Simulation summary

Crystal  Symmetry  Method  Formation enthalpy [eV/atom]
Ti6Cu8O3  P-3  r2SCAN  -0.91
K2PbSnCl6  P2_1/c  r2SCAN+rVV10  -1.71
Y2Pt5Ga4  Pnnm  r2SCAN  -1.00
IrSbS  Pca2_1  r2SCAN+rVV10  -0.60
Cu2Mg7O9  I4/mmm  HSE06  -2.29
KLaTeO5  Pnma  r2SCAN  -2.07
Cu2CdO4  Fddd  r2SCAN  -0.80
LaPtGe  P6_3/mmc  r2SCAN  -1.17